Within HSE06 hybrid DFT, Sr11LuO24 (#38) (remark: doubtful) is found to have a computed largest energy gap near the Fermi level of 2.978 eV.
Sn_In in AuAg2In (#119) (substitution level 1/8) was studied in HSE06 hybrid DFT, where its electronic density of states near the Fermi level (within about 0.4 eV) equals 0.252 states/eV per atom.
La3Cu4AlIn3 (#160) was studied in DFT (PBEsol), where its computed band gap equals 0.00 eV.
Ti2MoGe2 (#127) was studied in SevenNet-0 (machine-learned potential), where its atomic volume equals 15.9 Å^3/atom.
Within HISS, the CaMnSb2(100) surface (#129) (4.3 Å thick film) (remark: not the ground state; doubtful) is found to have an electron work function of 3.92 eV.
ScFe4P2 (#136) was studied in HSEsol, where its electronic density of states near the Fermi level (within about 0.4 eV) equals 0.284 states/eV per atom, its spin polarisation of the electronic states near the Fermi level equals -41.69 % and its max. atomic spin moment ms equals 2.944 μ_B.
V_Ge^× in a sheet of AlGeTe3 (40-atom supercell, referenced to the pure elements) was studied in r2SCAN+D3(BJ) (remark: doubtful: it includes the strain energy of another functional's geometry), where its formation energy equals 2.37 eV.
Within SevenNet-l3i5 (machine-learned potential), Ta4CoSi (#124) is found to have an atomic volume of 16.1 Å^3/atom.
Within DFT (PBEsol), a neutral Ru-on-Ge antisite (8-fold site) in Ru3PtNi3Ge4 (P3m1) (33-atom cell) is found to have an electronic density of states near the Fermi level (within about 0.4 eV) of 0.780 states/eV per atom.
The (100) surface of In4AlPSb4 (Imm2) (4.4 Å film) was studied in r2SCAN+SOC, where its VBM depth below vacuum equals 5.19 eV.
Within r2SCAN meta-GGA, V_Ca^× in calcium silicofluoride (#225) (cell size N_atoms = 32) is found to have an average outward displacement of the defect's nearest neighbors of 0.031 Å and a maximum host-atom displacement of 0.031 Å.
Ge_C (next to 3 Si and 1 Ti) in NbTi2SiC4 (#156) (substitution level 1/16) was studied in r2SCAN+SOC, where its electronic density of states near the Fermi level (within about 0.4 eV) equals 0.322 states/eV per atom.